Calculated properties

According to PBEsol ΔSCF on HSE06 geometries, a Hf atom (bonded to 6 O at 2.03 to 2.25 Å and 1 H at 2.04 Å; bonded to the added H; 1.0 Å into the monoclinic HfO2 from the interface) at an O vacancy with added 2 H (charge 0; 0.3 Å into the amorphous SiO2 from the interface) in a stack of monoclinic HfO$_2$(001)/amorphous SiO$_2$ stack (remark: atoms' shifts narrowly missed their lab check; one small model of the interface; atoms move off their sites; the frozen core made Hf's shifts 21% too large in test molecules) has a Hf 4f CLS vs. the same atom with the defect absent of -0.33 eV, an initial-state Hf 4f binding energy shift relative to the same atom in the defect-free structure of -0.27 eV and a core-hole screening contribution to the Hf 4f shift with respect to the same atom in the absence of the defect of -0.06 eV. At the HSE06 ΔSCF on r2SCAN geometries level, interstitial N next to interstitial N in monoclinic HfO2 (P21/c) (charge 0, atom: Hf with 7 O at 2.09 to 2.26 Å and 2 N at 2.26 to 2.72 Å, 2.3 Å from the defect) (remark: such values missed their lab check, which had only other elements; the frozen core may make Hf's shifts 10 to 20% too large) shows a Hf 4f XPS chemical shift relative to the defect-free host of 0.34 eV. At the PBEsol ΔSCF on r2SCAN geometries level, a Hf atom (bonded to 1 H at 1.95 Å and 5 O at 2.04 to 2.17 Å; bonded to the added H; 3.0 Å into the orthorhombic Hf0.5Zr0.5O2 from the electrode's outer plane that the polarization points towards) at interstitial H (2.5 Å into the orthorhombic Hf0.5Zr0.5O2 from the electrode's outer plane that the polarization points towards) in a stack of o-phase Hf$_{0.5}$Zr$_{0.5}$O$_2$ MIM stack (TiN(111) electrodes, O excess of 5.6 atoms nm⁻²) (remark: atoms' shifts narrowly missed their lab check; one small model of the interface; the oxide has a head-to-head domain wall; without the defect, a final state screened by an electron from the metal, up to 1 eV under the poorly screened one; a final state screened by an electron from the metal, up to 1 eV under the poorly screened one; the frozen core made Hf's shifts 21% too large in test molecules) shows a Hf 4f CLS vs. the same atom with the defect absent of -0.20 eV, an initial-state Hf 4f binding energy shift relative to the same atom in the defect-free structure of -0.41 eV and a core-hole screening contribution to the Hf 4f shift with respect to the same atom in the absence of the defect of 0.21 eV. According to HSE06 ΔSCF on r2SCAN geometries, the ($\mathrm{Al_{Ga}}$ + $\mathrm{Hf_{In}}$) complex in IGZO (P2/m) (Ga and Zn ordered in rows, charge +1, on the In site with 6 O at 2.17 to 2.23 Å, atom: Hf with 7 O at 2.07 to 2.34 Å, part of the defect) (remark: such values missed their lab check, which had only other elements; the frozen core may make Hf's shifts 10 to 20% too large) has a ΔE$_B$(Hf 4f) relative to Hf_Ga (q = +1) of 0.37 eV. At the HSE06 ΔSCF on r2SCAN geometries level, the ($\mathrm{F_{O}}$ + $\mathrm{Si_{Hf}}$) complex in ordered Hf$_{0.5}$Zr$_{0.5}$O$_2$ (Pc) (polar orthorhombic phase, Hf and Zr in alternate (001) planes, charge -1, on the O site with 2 Hf at 2.13 to 2.25 Å and 2 Zr at 2.13 to 2.26 Å, atom: Hf with 6 O at 2.06 to 2.20 Å and 1 F at 2.10 Å, 2.1 Å from the defect) (remark: such values missed their lab check, which had only other elements; the frozen core may make Hf's shifts 10 to 20% too large) shows a Hf 4f XPS chemical shift relative to the defect-free host of -0.30 eV. According to PBEsol ΔSCF on r2SCAN geometries, a Hf atom (bonded to 5 O at 2.09 to 2.21 Å and 1 Ru at 2.69 Å; 2.5 Å into the amorphous HfO2 from the electrode's outer plane) in a stack of Ru(0001)/amorphous HfO$_2$/Ru(0001) stack (remark: atoms' shifts narrowly missed their lab check; one small model of the interface; the stack has a lower, rebuilt form; the shift's zero is unsure by a few tenths of an eV; the frozen core made Hf's shifts 21% too large in test molecules) has a Hf 4f binding energy shift relative to the average in amorphous HfO$_2$ at 3 to 5.5 Å from the metal of -0.27 eV, a Hf 4f core-level shift in the initial-state approximation with respect to the mean line in the amorphous HfO$_2$ between 3 and 5.5 Å from the metal of 0.28 eV and a final-state part of the Hf 4f CLS (vs. a-HfO$_2$ mean, 3–5.5 Å from the metal) of -0.55 eV. At the PBEsol ΔSCF on r2SCAN geometries level, the ($\mathrm{As_{Si}}$ + $\mathrm{Hf_{Si}}$) complex in quartz (silica) (P3$_2$21) (charge +1, atom: Hf with 4 O at 1.90 to 1.99 Å, part of the defect) (remark: such values missed their lab check, which had only other elements; the frozen core may make Hf's shifts 10 to 20% too large) shows a ΔE$_B$(Hf 4f) relative to Hf_Si (q = 0) of 1.13 eV. According to LAK ΔSCF on r2SCAN geometries, a Hf atom (bonded to 6 O at 2.03 to 2.38 Å and 1 Cl at 2.64 Å; bonded to the added Cl; 3.5 Å into the amorphous HfO2 from the electrode's outer plane) at interstitial Cl (2.3 Å into the amorphous HfO2 from the electrode's outer plane) in a stack of amorphous HfO2 between TiN(001) electrodes with 5.2 more O per nm² (remark: atoms' shifts narrowly missed their lab check; one small model of the interface; the stack has a lower, rebuilt form; includes a wider rearrangement of the stack; the shift's zero is unsure by a few tenths of an eV; the frozen core made Hf's shifts 21% too large in test molecules) has a Hf 4f core-level shift relative to the mean binding energy 3 to 5.5 Å from the metal in defect-free amorphous HfO$_2$ of 0.27 eV. According to r2SCAN ΔSCF on HSE06 geometries, a Hf atom (bonded to 4 O at 1.95 to 2.01 Å and 1 F at 2.30 Å; bonded to the added F; 1.4 Å into the amorphous HfO2 from the interface) at an O vacancy with added F (charge +1; 0.8 Å into the amorphous InGaZnO4 from the interface) in a stack of amorphous HfO2 on amorphous InGaZnO4 (remark: atoms' shifts narrowly missed their lab check; one small model of the interface; includes a wider rearrangement of the stack; atoms move off their sites; the frozen core made Hf's shifts 21% too large in test molecules) has a Hf 4f CLS vs. the same atom with the defect absent of 0.33 eV. At the r2SCAN ΔSCF on HSE06 geometries level, a Hf atom (bonded to 5 O at 1.96 to 2.11 Å; 2.0 Å into the amorphous HfO2 from the interface) in a stack of HfO$_2$-covered, indium-terminated InP(001) (remark: atoms' shifts narrowly missed their lab check; one small model of the interface; the frozen core made Hf's shifts 21% too large in test molecules) shows a Hf 4f chemical shift from the average binding energy in the bulk-like region of the amorphous HfO$_2$ of -0.30 eV. At the r2SCAN ΔSCF on HSE06 geometries level, a Hf atom (bonded to 6 O at 1.93 to 2.79 Å; 2.5 Å from the defect's centre; 1.1 Å into the amorphous HfO2 from the interface) at an O vacancy (charge +2; 1.0 Å into the amorphous Al2O3 from the interface) in a stack of amorphous HfO2 on amorphous Al2O3 (remark: atoms' shifts narrowly missed their lab check; one small model of the interface; includes a wider rearrangement of the stack; the frozen core made Hf's shifts 21% too large in test molecules) shows a Hf 4f CLS vs. the same atom with the defect absent of 0.39 eV. According to r2SCAN ΔSCF, a Hf atom (bonded to 5 O at 1.96 to 2.69 Å and 1 Pt at 2.62 Å; 2.5 Å into the monoclinic HfO2(010) from the electrode's outer plane) in a stack of monoclinic HfO2(010) between Pt(111) electrodes (remark: atoms' shifts narrowly missed their lab check; one small model of the interface; the shift's zero is unsure by a few tenths of an eV; the frozen core made Hf's shifts 21% too large in test molecules) has a Hf 4f core-level shift with respect to the mean binding energy 3–5.5 Å from the metal in m-HfO$_2$(010) of -0.74 eV. At the r2SCAN ΔSCF on HSE06 geometries level, a Hf atom (bonded to 7 O at 2.03 to 2.25 Å; 2.1 Å into the amorphous HfO2 from the interface) in a stack of a-La$_2$O$_3$ on a-HfO$_2$ (remark: atoms' shifts narrowly missed their lab check; one small model of the interface; the frozen core made Hf's shifts 21% too large in test molecules) shows a Hf 4f chemical shift from the average binding energy in the bulk-like region of the amorphous HfO$_2$ of 0.21 eV. According to PBEsol ΔSCF on HSE06+D3(BJ) geometries, a Hf atom (bonded to 6 O at 2.05 to 2.23 Å; 2.4 Å from the defect's centre; 5.5 Å into the amorphous HfO2 from the interface) at an O vacancy (charge +2; 6.1 Å into the amorphous HfO2 from the interface) in a stack of a-HfO$_2$/1L-MoS$_2$ heterostructure (remark: atoms' shifts narrowly missed their lab check; one small model of the interface; includes a wider rearrangement of the stack; the frozen core made Hf's shifts 21% too large in test molecules) has a Hf 4f BE shift (reference: mean peak position inside the amorphous HfO$_2$, defect absent) of 0.85 eV, a Hf 4f initial-state shift with respect to the average binding energy in the interior of the amorphous HfO$_2$ without the defect of 0.91 eV and a Hf 4f final-state shift, referenced to the mean peak position in the interior of the pristine amorphous HfO$_2$ of -0.06 eV. According to PBEsol ΔSCF on HSE06+D3(BJ) geometries, a Hf atom (bonded to 8 O at 1.93 to 2.74 Å; 1.9 Å from the defect's centre; 2.9 Å into the amorphous HfO2 from the interface) at an O dangling bond (backed by two Hf) (charge -1; 1.5 Å into the amorphous HfO2 from the interface) in a stack of a-HfO$_2$/1L-WSe$_2$ heterostructure (remark: atoms' shifts narrowly missed their lab check; one small model of the interface; the frozen core made Hf's shifts 21% too large in test molecules) has a Hf 4f CLS vs. the same atom with the defect absent of -0.53 eV, an initial-state Hf 4f binding energy shift relative to the same atom in the defect-free structure of -0.51 eV and a core-hole screening contribution to the Hf 4f shift with respect to the same atom in the absence of the defect of -0.02 eV. According to HSE06 ΔSCF, a Hf atom (bonded to 7 O at 2.10 to 2.31 Å; 3.0 Å into the amorphous Hf0.5Zr0.5O2 from the interface) in a stack of amorphous Hf0.5Zr0.5O2 on amorphous SiO2 (remark: atoms' shifts narrowly missed their lab check; one small model of the interface; the frozen core made Hf's shifts 21% too large in test molecules) has a Hf 4f chemical shift from the average binding energy in the bulk-like region of the amorphous Hf$_{0.5}$Zr$_{0.5}$O$_2$ of 0.27 eV.